DFT results

At the SevenNet-l3i5 (machine-learned potential) level, ScAu₆Bi [#123] (remark: doubtful: it relaxed to a cell whose proportions differ from the given one's by over 8%) shows a bulk modulus of 97 GPa.
According to r2SCAN, Ca₈Co [#225] has a bulk modulus of 19 GPa.
According to r2SCAN, Hg₂CdSTe₂ [#119] has a bulk modulus of 45 GPa.
At the r2SCAN level, Zr₃TiSb₄ [#156] shows a bulk modulus of 97 GPa.